HSEsol gives Pt4NiCd (P4/mmm) (remark: doubtful) a spin polarisation near the Fermi level of -19.28 %.
TASK predicts that Co7In (Fm-3m) has a spin polarisation near the Fermi level of -74.07 % and a largest spin moment on one atom of 1.999 μB.
MVS predicts that Y2Co6Al3B (P-6m2) (-3% [0001] uniaxial strain) (remark: doubtful) has a spin polarisation near the Fermi level of -53.65 %.
r2SCAN-L gives Cs2VBr4I2 (I4/mmm) a spin polarisation near the Fermi level of 90.75 % and a largest spin moment on one atom of 1.184 μB.
r2SCAN+D3(BJ) gives VPt3Se6Te2 (P3m1) (+2% [11-20] uniaxial strain) a spin polarisation near the Fermi level of 44.37 %, a largest spin moment on one atom of 1.834 μB, an energy relative to the unstrained cell of -0.488 meV/atom and a uniaxial stress, positive in tension of 1.805 GPa.
PBEsol predicts that Mn8Zn (I4/mmm) has a spin polarisation near the Fermi level of 40.81 %.
PBEsol predicts that TaCo2 (Fd-3m) has a spin polarisation near the Fermi level of -16.28 % and a largest spin moment on one atom of 0.305 μB.
LDA gives CuAgIrBr6 (R3) (+2.4% biaxial strain in the (0001) plane, other dimensions held) (remark: doubtful: the smearing may have much effect on the result) a spin polarisation near the Fermi level of -18.15 % and a largest spin moment on one atom of 0.188 μB.
MVS gives Pd3Co2In2 (C2/m) (-1.5% biaxial strain in the (100) plane) a spin polarisation near the Fermi level of -57.24 % and a largest spin moment on one atom of 1.907 μB.
SOGGA11 predicts that Cs2NaTiCl6 (Fm-3m) has a spin polarisation near the Fermi level of 100 % and a largest spin moment on one atom of 0.904 μB.
r2SCAN gives La2Er2In2O (I4/mmm) a spin polarisation near the Fermi level of -80.92 % and a largest spin moment on one atom of 2.851 μB.
PBEsol gives IrCo5Pt2 (Amm2) a spin polarisation near the Fermi level of -28.40 % and a largest spin moment on one atom of 1.939 μB.
r2SCAN+rVV10 gives Mn4AuC2As (P-6m2) a spin polarisation near the Fermi level of -15.03 % and a largest spin moment on one atom of 2.709 μB.
GAM gives MnBiO (R-3m) (remark: doubtful) a spin polarisation near the Fermi level of 6.12 %.
LDA+U predicts that LaNd2SnO (P4/mmm) (+1% (001) biaxial strain) has a spin polarisation near the Fermi level of 22.33 % and a largest spin moment on one atom of 3.007 μB.
TM gives HfFe2Al (P4/mmm) (P4/mmm order with 33% unlike pairs) (remark: doubtful) a spin polarisation near the Fermi level of -23.00 %.